Within DD-RSH-CAM, Au on Ta's site in ferroelectric LiTaO3 (space group R3c) is found to have an Au–O nearest-neighbour bond length for charge +4 of 1.93 Å, a magnitude of the Au displacement from its lattice site for defect charge +4 of 0.24 Å, an Au–O nearest-neighbour bond length for charge +3 of 1.93 Å, a magnitude of the Au displacement from its lattice site for defect charge +3 of 0.24 Å, an Au–O nearest-neighbour bond length for charge +2 of 1.93 Å and a magnitude of the Au displacement from its lattice site for defect charge +2 of 0.20 Å.
Within r2SCAN, an O atom (bonded to 3 In and 1 Zn; 3.15 Å from the defect) at interstitial H (charge -1; as a hydroxyl; nearest metals Zn at 2.3 Å, In at 2.6 Å, In at 2.6 Å, Zn at 2.9 Å and In at 3.0 Å) in amorphous phase of In-Ga-Zn-O with 4:1:1 cation stoichiometry (remark: such values missed their lab check; a learned potential made the glass; it may ionize in a larger cell; metals trap two of the electrons, and in HSE06 such forms are almost never as stable as charge +1) is found to have a ¹⁷O C_Q of -2.15 MHz and a quadrupole asymmetry parameter η of 0.23.
Within r2SCAN on HSE06 geometries, Al_Ti-F_O in tetragonal STO (space group I4/mcm) (charge +1, spin 1/2, on the O site with 4 Sr and 2 Ti at a mean 2.49 Å, about C1 symmetry, nucleus: O with 2 Ti at 1.93 to 1.99 Å and 2 Sr at 2.65 to 2.66 Å, 2.83 Å from the atom with the most spin) (remark: some of the distortion may be the host's own; in a test radical the isotropic part was over 25% off the all-electron value) is found to have an isotropic ¹⁷O HFCC of -7.72 MHz and an anisotropic part b of the ¹⁷O hyperfine interaction (A∥ = a_iso + 2b) of -6.67 MHz.
Within DD-PBE0 on HSE06 geometries, O_N-V_B in c-boron nitride (defect charge +1, electron spin 3/2, point symmetry close to C_3v) (remark: a state with opposed spins is lower; not HSE06's ground state) is found to have a total spin population on the B atoms of -0.03 electrons, a total spin population on the N atoms of 2.97 electrons and a total spin population on the O atoms of 0.06 electrons.
Within r2SCAN+rVV10, a rearranged OH-bearing amorphous Ta₂O₅ surface at an adsorbed HCl coverage of 4.7 nm⁻² (1.27 nm² surface cell) (remark: a rebuilt layer, which a real surface needn't reach; one patch of a glass that a learned potential made; the starting surface has a lower form) is found to have a mean atoms-in-molecules (AIM) charge by Bader partitioning for added H with O coordination number 1 of 0.64 e and a mean length of the H-O bonds formed by added H with O coordination number 1 of 0.988 Å.
Within DD-PBE0 on HSE06 geometries, a Sr_Hf center in HfZrO₄ (HZO) (space group Pc) (polar orthorhombic phase, Hf and Zr in alternate (001) planes, charge -1, spin 1/2, about C1 symmetry, nucleus: Hf with 7 O at 2.04 to 2.25 Å, 3.15 Å from the atom with the most spin) (remark: this charge is never the stable one) is found to have a net spin within the atom's Voronoi cell of -0.004 electrons.
Within HISS, V_As near the interface of coherently strained In₀.₅Al₀.₅As on In₀.₅Ga₀.₅As(001) (d_int = 6.6 Å in In₀.₅Ga₀.₅As (interface #1), 1NN shell: 2 Ga, 2 In) (remark: one site in one model; one charge is only metastable; the defect moves or rebonds away from this site; not converged with the cell's size; the same calculation in HSE06 missed its lab check) is found to have a -1/-3 CTL relative to the In₀.₅Ga₀.₅As VBM of 1.28 eV and a -2/-3 CTL relative to the In₀.₅Ga₀.₅As VBM of 1.15 eV.
gaseous CrO2Cl (name: chlorodioxochromium) was studied in binary-encounter-Bethe (BEB) theory on G0W0 levels//ωB97X-D3(BJ) (remark: not checked against measurements), where its total electron impact ionisation cross-section at 12 eV equals 0.0162 Å², its total electron impact ionisation cross-section at 15 eV equals 0.733 Å², its total electron impact ionisation cross-section at 20 eV equals 2.75 Å², its total electron impact ionisation cross-section at 30 eV equals 5.58 Å², its total electron impact ionisation cross-section at 50 eV equals 8.26 Å² and its total electron impact ionisation cross-section at 70 eV equals 9.10 Å².
A metal with a share of the trapped electrons at an O vacancy holding one H (charge -1; with two electrons trapped on metals) in amorphous InGaZnO4 of low density (5.24 g/cm³) was studied in HSE06 ΔSCF on r2SCAN geometries (remark: not checked against measurements; a learned potential made the glass; without the cell's charged background, about 0.2 eV higher per unit of positive charge; some sites may ionize in a larger cell; some sites include a lasting rearrangement of the glass; most sites are probably less stable than at charge +1), where its In 3d binding energy minus its mean value in the defect-free film (averaged over 28 In sites) equals -0.50 eV, its In 3d binding energy minus its mean value in the defect-free film (minimum over 28 In sites) equals -1.45 eV, its In 3d core-level binding energy shift relative to the In average in the defect-free film (maximum over 28 sites where the atom is In) equals 0.48 eV and its In 3d XPS binding-energy shift from the element's average in the defect-free film (mean over the 12 sites 4-fold coordinated by O) equals -0.65 eV.
A Ga atom (bonded to 4 O; 3.43 Å from the defect) at an O vacancy holding two H (charge +2; as one H on metal and a hydroxyl; the missing O was bonded to 1 In, 2 Ga and 1 Zn; nearest metals Ga at 1.8 Å, Ga at 2.3 Å, In at 2.4 Å, Zn at 2.8 Å and Ga at 3.4 Å) in amorphous phase of In-Ga-Zn-O with 2:3:1 cation stoichiometry was studied in r2SCAN (remark: such values missed their lab check; a learned potential made the glass), where its nuclear quadrupole coupling constant C_Q of ⁷¹Ga equals -12.8 MHz and its quadrupole asymmetry parameter η equals 0.19.
Within r2SCAN+rVV10, the band of the Si-O stretch of O bonded to Ru and Si (mixed with the Si-O stretch of OH bonded to Si; the lower in wavenumber of 2 such; one mode per cell) at the reacting site after the step O-H* + O-Ru(C5H5)* → (O)2Ru* + CpH (earlier: RuCp2 binds at O-H and loses Cp as CpH) on amorphous SiO₂ surface with 4.1 OH groups per nm² (cell area 1.5 nm²) (remark: not checked against measurements; one small patch, and a learned potential made the glass; the product may have lower forms) is found to have an infrared band strength per cell for out-of-plane polarisation of 26 km/mol.
A W_Ga center in beta-gallium(III) oxide (charge 0, spin 3/2, on the Ga site with 6 O at a mean 2.00 Å, about Cs symmetry, nucleus: Ga with 6 O at 1.92 to 2.08 Å, 3.1 Å from the atom with the most spin, mean of 2 alike) was studied in PBEsol on HSE06 geometries (remark: the isotropic part lacks core polarization), where its isotropic hyperfine parameter a(⁶⁹Ga) equals 111 MHz and its ⁶⁹Ga anisotropic hyperfine parameter b (A∥ = a + 2b) equals 0.92 MHz.
Within r2SCAN on HSE06 geometries, Mg_C-O_C in C (carbon) (space group Fd-3m) (charge 0, spin 1, about Cs symmetry, nucleus: O with 2 C at 1.42 Å and 1 Mg at 1.73 Å, part of the defect, 2.08 Å from the atom with the most spin) (remark: the ground state is unsure) is found to have an electric quadrupole interaction constant eQV_zz/h of O-17 of -12.4 MHz and a net spin within the atom's Voronoi cell of 0.097 electrons.
An S atom (bonded to 2 C, and to Ta of the surface) of intact adsorbed thiophene on TaN(100) (cubic, clean, distorted) (areal coverage of 0.65 per square nanometer) was studied in r2SCAN ΔSCF on r2SCAN+rVV10 geometries (remark: its lab check passed, but had no case like this; the thin slab distorts; the surface is metastable, as it has a lower form; the slab is probably too thin, so it may be 0.4 eV off), where its S 2p3/2 binding energy (referenced to the Fermi level, calibrated to one measured line) equals 163.40 eV.
Within PBEsol on HSE06 geometries, Sc on Zr's site next to Sc on Zr's site in monoclinic ZrO2 (space group P21/c) (charge -1, spin 1/2, about C1 symmetry, nucleus: Sc with 7 O at 2.06 to 2.35 Å, part of the defect, 2.19 Å from the atom with the most spin) (remark: not checked against measurements; this charge is never the stable one) is found to have a ⁴⁵Sc quadrupolar coupling constant CQ of -10.4 MHz.
HCOOH* dissociation to HCOO* + H* on PF₃/Rh(111) with 3.0 PF₃ species/nm² (surface cell area 1.01 nm²) was studied in harmonic transition-state theory on rev-vdW-DF2 (remark: this method missed its lab check on clean surfaces' barriers; any barrier to entering the layer is left out), where its log10 of the reactive sticking coefficient at 300 °C, neglecting site blocking by the layer equals -0.1.